Relaxed structures from a DFT study of gaseous ScH(iPr)2; name: hydridodiisopropylscandium

They can include metastable forms and fragments. An ion may have rearranged or come apart. Learned potentials proposed many of the starting structures.

The neutral form of ScH(iPr)2 (6 C, 15 H and 1 Sc atoms, singlet), relaxed in ωB97X-D3(BJ):
22
pbc="F F F"
Sc -0.218 -0.053 0.189
H -1.413 -0.338 1.592
C 1.483 -1.924 0.818
C 0.893 -1.706 -0.567
C -0.397 -2.477 -0.811
H 2.523 -1.565 0.877
H 1.457 -2.968 1.181
H 0.919 -1.38 1.632
H 1.623 -1.79 -1.379
H -0.396 -3.52 -0.441
H -0.663 -2.493 -1.88
H -1.284 -2.035 -0.272
C -1.486 2.017 -0.819
C 0.013 1.922 -0.576
C 0.439 2.392 0.808
H -1.962 2.947 -0.454
H -2.073 1.221 -0.277
H -1.73 1.906 -1.888
H 0.624 2.327 -1.389
H 0.185 1.655 1.625
H -0.062 3.312 1.166
H 1.527 2.549 0.866

The cation of ScH(iPr)2 (6 C, 15 H and 1 Sc atoms, charge +1, doublet), relaxed in ωB97X-D3(BJ):
22
pbc="F F F"
Sc -0.239 0.027 0.253
H -1.366 -0.192 1.63
C 1.471 -1.907 0.881
C 0.958 -1.912 -0.527
C -0.443 -2.352 -0.838
H 2.382 -1.298 1.001
H 1.743 -2.937 1.185
H 0.711 -1.618 1.645
H 1.683 -1.876 -1.347
H -0.487 -3.458 -0.897
H -0.8 -1.984 -1.815
H -1.182 -2.114 -0.038
C -1.473 1.924 -0.843
C 0.021 1.892 -0.585
C 0.449 2.384 0.783
H -1.994 2.815 -0.455
H -2.039 1.096 -0.304
H -1.711 1.81 -1.91
H 0.654 2.205 -1.421
H 0.231 1.639 1.616
H -0.095 3.269 1.153
H 1.529 2.586 0.832

The anion of ScH(iPr)2 (6 C, 15 H and 1 Sc atoms, charge -1, doublet), relaxed in ωB97X-D3(BJ):
22
pbc="F F F"
Sc 0.357 -1.529 0.109
H 1.784 -1.807 1.361
C -1.717 -1.067 2.384
C -1.29 -0.366 1.091
C -0.687 1.011 1.391
H -0.844 -1.299 3.025
H -2.226 -2.027 2.183
H -2.407 -0.457 3.01
H -2.174 -0.238 0.435
H -0.476 1.581 0.469
H 0.273 0.925 1.938
H -1.343 1.651 2.024
C 2.149 0.635 -1.317
C 1.051 -0.369 -1.682
C -0.085 0.303 -2.459
H 1.765 1.426 -0.644
H 2.577 1.16 -2.201
H 2.99 0.154 -0.785
H 1.5 -1.151 -2.335
H -0.601 1.063 -1.843
H 0.259 0.826 -3.38
H -0.856 -0.424 -2.772

The neutral form of Sc(iPr)2 (6 C, 14 H and 1 Sc atoms, doublet), relaxed in ωB97X-D3(BJ):
21
pbc="F F F"
Sc 0.192 1.033 0.218
C 1.643 -1.066 -0.469
C 1.148 0.025 -1.414
C 2.192 1.126 -1.56
H 1.006 -1.962 -0.498
H 1.643 -0.745 0.61
H 2.692 -1.372 -0.643
H 0.791 -0.372 -2.372
H 2.308 1.729 -0.616
H 3.218 0.762 -1.759
H 1.928 1.855 -2.343
C -2.161 1.133 1.125
C -1.227 -0.026 1.465
C -1.664 -1.338 0.817
H -2.047 1.987 1.816
H -1.977 1.561 0.092
H -3.234 0.877 1.073
H -1.117 -0.124 2.555
H -1.624 -1.289 -0.289
H -1.007 -2.169 1.119
H -2.703 -1.626 1.075

The cation of Sc(iPr)2 (6 C, 14 H and 1 Sc atoms, charge +1, singlet), relaxed in ωB97X-D3(BJ):
21
pbc="F F F"
Sc 0.166 -0.01 -0.209
C -1.875 -0.581 -1.579
C -1.775 0.58 -0.617
C -1.216 1.869 -1.177
H -2.601 -1.337 -1.248
H -0.902 -1.179 -1.683
H -2.094 -0.313 -2.626
H -2.607 0.689 0.085
H -0.07 1.912 -1.177
H -1.501 2.744 -0.576
H -1.455 2.07 -2.234
C 1.341 -1.876 1.017
C 0.989 -0.533 1.615
C 2 0.573 1.423
H 0.785 -2.701 1.485
H 2.414 -2.127 1.012
H 1.066 -1.972 -0.093
H 0.497 -0.563 2.592
H 1.901 1.119 0.419
H 1.883 1.379 2.161
H 3.055 0.254 1.409

The anion of Sc(iPr)2 (6 C, 14 H and 1 Sc atoms, charge -1, singlet), relaxed in ωB97X-D3(BJ):
21
pbc="F F F"
Sc 0.503 1.817 0.489
C 0.472 0.61 -2.484
C 1.335 0.644 -1.221
C 1.739 -0.768 -0.788
H 0.221 1.625 -2.843
H -0.489 0.094 -2.301
H 0.957 0.076 -3.332
H 2.264 1.217 -1.447
H 0.852 -1.376 -0.529
H 2.284 -1.331 -1.579
H 2.388 -0.76 0.107
C -1.978 -0.097 0.556
C -1.005 0.551 1.544
C -0.436 -0.483 2.519
H -2.422 0.642 -0.138
H -1.468 -0.851 -0.072
H -2.825 -0.622 1.052
H -1.564 1.315 2.131
H 0.173 -1.24 1.99
H 0.223 -0.021 3.276
H -1.224 -1.044 3.07

The neutral form of ScH(iPr) (3 C, 8 H and 1 Sc atoms, doublet), relaxed in ωB97X-D3(BJ):
12
pbc="F F F"
Sc 1.107 -1.333 -0.605
H 1.293 -3.159 -0.78
C 0.402 0.455 1.216
C -0.531 -0.262 0.251
C -0.704 0.554 -1.022
H 0.401 0.004 2.211
H 1.472 0.431 0.882
H 0.199 1.53 1.317
H -1.473 -0.562 0.703
H 0.212 0.543 -1.67
H -1.508 0.175 -1.656
H -0.87 1.625 -0.847

The cation of ScH(iPr) (3 C, 8 H and 1 Sc atoms, charge +1, singlet), relaxed in ωB97X-D3(BJ):
12
pbc="F F F"
Sc 1.142 -1.078 -0.64
H 1.131 -2.845 -0.78
C 0.404 0.38 1.27
C -0.493 -0.231 0.219
C -0.712 0.573 -1.043
H 0.226 -0.045 2.257
H 1.512 0.189 1.09
H 0.369 1.47 1.329
H -1.356 -0.772 0.59
H 0.107 0.431 -1.821
H -1.62 0.272 -1.566
H -0.71 1.656 -0.906

The anion of ScH(iPr) (3 C, 8 H and 1 Sc atoms, charge -1, singlet), relaxed in ωB97X-D3(BJ):
12
pbc="F F F"
Sc 0.815 -2.075 -0.693
H 2.631 -1.496 -0.578
C -0.196 0.028 1.336
C -0.523 -0.373 -0.104
C -0.269 0.802 -1.051
H -0.453 -0.762 2.05
H 0.877 0.23 1.459
H -0.723 0.945 1.657
H -1.585 -0.656 -0.164
H 0.8 1.056 -1.091
H -0.579 0.577 -2.078
H -0.796 1.724 -0.743
